DFT results

amorphous Si₃N₄ surface terminated with 4.3 NH₂ and 4.3 NH per nm², etch step (*N)2(*NH)Si(NH2) + HF(g) → (*N)2(*NH)SiF + NH3(g) (HF replacing NH2), Si site with initial Si-N bond lengths of 1.71, 1.71, 1.81 and 1.85 Å, cleavage of the 1.71 Å bond, 1.16 nm² surface cell; transition-state theory on rev-vdW-DF2//r2SCAN+rVV10 (remark: r2SCAN+rVV10 missed its lab check on barriers; its edge-sharing tetrahedra may be unusually reactive; one patch of a glass that a learned potential made; one site of one small amorphous model; other bonds change too; the surface is metastable, as it has a lower form); log10 of the rate of crossing the barrier in s⁻¹ (from the gas at 1 Torr, per free site, 25 °C) -1.2; log10 of the rate of crossing the barrier in s⁻¹ (from the gas at 1 Torr, per free site, 250 °C) 0.2; log10 of the rate of crossing the barrier in s⁻¹ (from the gas at 1 Torr, per free site, 600 °C) 0.9
Cl-covered Si(001)-2×1, reaction Ge2H6(g) + Cl* → GeH3* + GeH3Cl(g) (exchange with a surface group; the two bonds swap partners) at a surface Si atom, 2.36 nm² cell; transition-state theory on ωB97M-V//r2SCAN+rVV10 (remark: not checked against measurements); log10 of the rate of crossing the barrier in s⁻¹ (from the gas at 1 Torr, per free site, 400 °C) -15.0; log10 of the rate of crossing the barrier in s⁻¹ (from the gas at 1 Torr, per free site, 600 °C) -11.2; log10 of the rate of crossing the barrier in s⁻¹ (from the gas at 1 Torr, per free site, 800 °C) -8.7; log10 of the rate of crossing the barrier in s⁻¹ (from the gas at 1 Torr, per free site, 1000 °C) -7.0; log10 of the rate constant of crossing the barrier in s⁻¹ (from the adsorbed state, 400 °C) -6.4; log10 of the rate constant of crossing the barrier in s⁻¹ (from the adsorbed state, 600 °C) -2.3
otherwise hydrogen-terminated Si(001) 2x1 surface, reaction C2H4(g) → C2H4* (addition to dangling bonds; one C atom bonds to each site) at the two atoms of one dimer (bare Ge and bare Ge), lateral cell area of 2.36 nm²; transition-state theory on rev-vdW-DF2//r2SCAN+rVV10 (remark: r2SCAN+rVV10 missed its lab check on barriers); log10 of the rate of crossing the barrier in s⁻¹ (from the gas at 1 Torr, per free site, 400 °C) 3.4; log10 of the rate of crossing the barrier in s⁻¹ (from the gas at 1 Torr, per free site, 600 °C) 3.1; log10 of the rate of crossing the barrier in s⁻¹ (from the gas at 1 Torr, per free site, 800 °C) 2.9; log10 of the rate of crossing the barrier in s⁻¹ (from the gas at 1 Torr, per free site, 1000 °C) 2.8; log10 of the rate constant of crossing the barrier in s⁻¹ (from the adsorbed state, 400 °C) 9.9; log10 of the rate constant of crossing the barrier in s⁻¹ (from the adsorbed state, 600 °C) 10.4
amorphous SiO2 with 4.1 OH per nm², etch step (*O)3Si(OH) + H2O(g) → (*O)2Si(OH)2 + *OH (H2O breaking the Si-O back bond, with a neighbouring group of the surface as the proton's relay), at the Si that starts bonded to O at 1.59, O at 1.62, O at 1.64 and O at 1.65 Å, whose 1.65 Å bond breaks, 1.45 nm² cell; transition-state theory on HSE06-D3(BJ)//r2SCAN+rVV10 (remark: r2SCAN+rVV10 missed its lab check on barriers; a higher saddle may lie on the way; one patch of a glass that a learned potential made; one site of one small amorphous model; the surface is metastable, as it has a lower form); log10 of the rate of crossing the barrier in s⁻¹ (from the gas at 1 Torr, per free site, 25 °C) -13.8; log10 of the rate of crossing the barrier in s⁻¹ (from the gas at 1 Torr, per free site, 250 °C) -7.4; log10 of the rate of crossing the barrier in s⁻¹ (from the gas at 1 Torr, per free site, 600 °C) -3.8; log10 of the rate constant of crossing the barrier in s⁻¹ (from the adsorbed state, 25 °C) -13.3; log10 of the rate constant of crossing the barrier in s⁻¹ (from the adsorbed state, 250 °C) -2.6; log10 of the rate constant of crossing the barrier in s⁻¹ (from the adsorbed state, 600 °C) 3.0
otherwise H-covered Ge(110), reaction SbH3(g) → SbH2* + H* (dissociative adsorption) at two bonded surface atoms (bare Ge and bare Ge), 1.36 nm² cell; transition-state theory on HSE06-D3(BJ)//r2SCAN+rVV10 with a ωB97M-V cluster correction (remark: r2SCAN+rVV10 missed its lab check on barriers); log10 of the rate of crossing the barrier in s⁻¹ (from the gas at 1 Torr, per free site, 300 °C) 1.1; log10 of the rate of crossing the barrier in s⁻¹ (from the gas at 1 Torr, per free site, 400 °C) 1.3; log10 of the rate of crossing the barrier in s⁻¹ (from the gas at 1 Torr, per free site, 500 °C) 1.4; log10 of the rate constant of crossing the barrier in s⁻¹ (from the adsorbed state, 300 °C) 5.3; log10 of the rate constant of crossing the barrier in s⁻¹ (from the adsorbed state, 400 °C) 6.4; log10 of the rate constant of crossing the barrier in s⁻¹ (from the adsorbed state, 500 °C) 7.2
SnF₄ (001) surface, ligand transfer F* + SiCl4 → Cl* + SiFCl3, which hands Cl to a top Sn atom (originally bonded to 6 F), A = 1.65 nm² per surface cell; transition-state theory on rev-vdW-DF2//r2SCAN+rVV10 (remark: r2SCAN+rVV10 missed its lab check on barriers); log10 of the rate of crossing the barrier in s⁻¹ (from the gas at 1 Torr, per free site, 150 °C) -8.8; log10 of the rate of crossing the barrier in s⁻¹ (from the gas at 1 Torr, per free site, 250 °C) -7.0; log10 of the rate of crossing the barrier in s⁻¹ (from the gas at 1 Torr, per free site, 350 °C) -5.8; log10 of the rate constant of crossing the barrier in s⁻¹ (from the adsorbed state, 150 °C) 0.3; log10 of the rate constant of crossing the barrier in s⁻¹ (from the adsorbed state, 250 °C) 2.4; log10 of the rate constant of crossing the barrier in s⁻¹ (from the adsorbed state, 350 °C) 3.9
In₀.₅Ga₀.₅P(001)-2×2:H, reaction AsH3(g) + H* → AsH2* + H2(g) (exchange with a surface group; the molecule's H atom bonds to the surface group's H atom, and the rest of the molecule stays on the surface) at a surface P atom, one H atom per surface dimer, 1.28 nm² supercell; transition-state theory on r2SCAN+rVV10 (remark: not checked against measurements; one random arrangement of the alloy); log10 of the rate of crossing the barrier in s⁻¹ (from the gas at 1 Torr, per free site, 400 °C) -5.6; log10 of the rate of crossing the barrier in s⁻¹ (from the gas at 1 Torr, per free site, 550 °C) -4.1; log10 of the rate of crossing the barrier in s⁻¹ (from the gas at 1 Torr, per free site, 700 °C) -3.0; log10 of the rate constant of crossing the barrier in s⁻¹ (from the adsorbed state, 400 °C) 1.8; log10 of the rate constant of crossing the barrier in s⁻¹ (from the adsorbed state, 550 °C) 3.6; log10 of the rate constant of crossing the barrier in s⁻¹ (from the adsorbed state, 700 °C) 4.8
chlorinated monoclinic HfO₂(-111) surface at a Cl coverage of 9.2 nm⁻², ligand transfer Cl* + HCOOH → HCOO* + HCl, which hands HCOO to a top Hf atom (originally bonded to 4 O and 3 Cl), A = 1.31 nm² per surface cell; transition-state theory on HSE06-D3(BJ)//r2SCAN+rVV10 (remark: r2SCAN+rVV10 missed its lab check on barriers; a lower path may exist; includes the strain of a crowded layer); log10 of the rate of crossing the barrier in s⁻¹ (from the gas at 1 Torr, per free site, 150 °C) -8.3; log10 of the rate of crossing the barrier in s⁻¹ (from the gas at 1 Torr, per free site, 250 °C) -6.5; log10 of the rate of crossing the barrier in s⁻¹ (from the gas at 1 Torr, per free site, 350 °C) -5.4; log10 of the rate constant of crossing the barrier in s⁻¹ (from the adsorbed state, 150 °C) -0.8; log10 of the rate constant of crossing the barrier in s⁻¹ (from the adsorbed state, 250 °C) 1.8; log10 of the rate constant of crossing the barrier in s⁻¹ (from the adsorbed state, 350 °C) 3.6
otherwise H-terminated 4H-SiC(0001), reaction SiCl2(g) + CH3* → CH2(SiHCl2)* (insertion in a surface bond) at a surface Si atom, H bonded to a neighbouring Si, A = 0.98 nm² per cell; transition-state theory on ωB97M-V//r2SCAN+rVV10 (remark: not checked against measurements); log10 of the rate of crossing the barrier in s⁻¹ (from the gas at 1 Torr, per free site, 1100 °C) -5.4; log10 of the rate of crossing the barrier in s⁻¹ (from the gas at 1 Torr, per free site, 1350 °C) -4.2; log10 of the rate of crossing the barrier in s⁻¹ (from the gas at 1 Torr, per free site, 1600 °C) -3.3
(110)-oriented rutile SnO₂ with a bare surface, ligand transfer O* + SO2Cl2 → O-SO2Cl* + Cl*, which hands Cl to a top Sn atom (originally bonded to 5 O), A = 1.29 nm² per surface cell; transition-state theory on HSE06-D3(BJ)//r2SCAN+rVV10 (remark: not checked against measurements; a higher saddle may lie on the way; sensitive to the slab's thickness; the barrier may be largely the molecule's release from another site); log10 of the rate of crossing the barrier in s⁻¹ (from the gas at 1 Torr, per free site, 250 °C) -1.0; log10 of the rate of crossing the barrier in s⁻¹ (from the gas at 1 Torr, per free site, 350 °C) -0.7; log10 of the rate constant of crossing the barrier in s⁻¹ (from the adsorbed state, 150 °C) -3.6; log10 of the rate constant of crossing the barrier in s⁻¹ (from the adsorbed state, 250 °C) -0.5; log10 of the rate constant of crossing the barrier in s⁻¹ (from the adsorbed state, 350 °C) 1.7
clean GaAs(001) with the c(4×4)β reconstruction, reaction H2S(g) → SH* + H* (dissociative adsorption) at the two atoms of one dimer (bare As and bare As), dimer at the centre of its block, simulation cell of 1.28 nm²; transition-state theory on rev-vdW-DF2//r2SCAN+rVV10 (remark: r2SCAN+rVV10 missed its lab check on barriers); log10 of the rate of crossing the barrier in s⁻¹ (from the gas at 1 Torr, per free site, 400 °C) -5.2; log10 of the rate of crossing the barrier in s⁻¹ (from the gas at 1 Torr, per free site, 550 °C) -3.7; log10 of the rate of crossing the barrier in s⁻¹ (from the gas at 1 Torr, per free site, 700 °C) -2.6
H/AlN(000-1), reaction SiH4(g) + H* → SiH3* + H2(g) (exchange with a surface group; the molecule's H atom bonds to the surface group's H atom, and the rest of the molecule stays on the surface) at a surface N atom, H on 3 of every 4 surface atoms, 1.00 nm² slab cell; transition-state theory on RPBE//r2SCAN+rVV10 (remark: not checked against measurements); log10 of the rate of crossing the barrier in s⁻¹ (from the gas at 1 Torr, per free site, 1100 °C) -1.5; log10 of the rate of crossing the barrier in s⁻¹ (from the gas at 1 Torr, per free site, 1350 °C) -0.7; log10 of the rate of crossing the barrier in s⁻¹ (from the gas at 1 Torr, per free site, 1600 °C) -0.2